| Crystal | Symmetry | System | Functional | Remark | Result |
|---|---|---|---|---|---|
| wurtzite AlN | - | W_Al defect, charge +1, spin 1, about C3v symmetry, nucleus: N with 4 Al at 1.86 to 1.90 Å, 4.23 Å from the atom with the most spin, mean of 6 alike | DD-PBE0 on HSE06 geometries | - | isotropic ¹⁴N hyperfine coupling a 0.51 MHz; axial ¹⁴N hyperfine coupling b (A∥ = a + 2b) 0.11 MHz; quadrupole coupling eQVzz/h of ¹⁴N -0.09 MHz; net spin on the atom (in its Voronoi cell) 0.002 electrons |
| BN | F-43m | Cr_B defect, charge -2, spin 5/2, about Td symmetry, nucleus: N with 3 B at 1.48 Å and 1 Cr at 1.88 Å, 1.88 Å from the atom with the most spin, mean of 4 alike | HSE | - | isotropic ¹⁴N hyperfine coupling a -2.27 MHz; axial ¹⁴N hyperfine coupling b (A∥ = a + 2b) 0.25 MHz; quadrupole coupling eQVzz/h of ¹⁴N -3.00 MHz; field-gradient asymmetry η 0.00; net spin on the atom (in its Voronoi cell) 0.073 electrons; net s spin on the atom (in its PAW sphere) -0.004 electrons |
| hexagonal GaN | - | Mn_Ga-As_N pair, charge +1, spin 3/2, about Cs symmetry, nucleus: N with 1 Mn at 1.90 Å and 3 Ga at 1.98 Å, 1.9 Å from the atom with the most spin | HSE | - | isotropic ¹⁴N hyperfine coupling a -5.01 MHz; axial ¹⁴N hyperfine coupling b (A∥ = a + 2b) -2.81 MHz; quadrupole coupling eQVzz/h of ¹⁴N 1.15 MHz; field-gradient asymmetry η 0.31; net spin on the atom (in its Voronoi cell) -0.101 electrons; net s spin on the atom (in its PAW sphere) -0.007 electrons |
| sinoite (Si2N2O) | - | Al_Si-Al_Si pair, charge 0, spin 1, about C1 symmetry, nucleus: N with 2 Si at 1.76 to 1.77 Å and 1 Al at 1.89 Å, 2.91 Å from the atom with the most spin | DD-PBE0 on HSE06 geometries | - | isotropic ¹⁴N hyperfine coupling a 12.4 MHz; axial ¹⁴N hyperfine coupling b (A∥ = a + 2b) 18.6 MHz; quadrupole coupling eQVzz/h of ¹⁴N 4.80 MHz; net spin on the atom (in its Voronoi cell) 0.788 electrons |
| β-Si3N4 | P63/m | Hg_Si defect, charge -3, spin 1/2, about Cs symmetry, nucleus: N with 3 Si at 1.72 to 1.77 Å, 3.09 Å from the atom with the most spin, mean of 2 alike | r²SCAN on HSE06 geometries | this charge is never the stable one; in a test radical the isotropic part was over 25% off the all-electron value | isotropic ¹⁴N hyperfine coupling a 2.93 MHz; axial ¹⁴N hyperfine coupling b (A∥ = a + 2b) 0.93 MHz |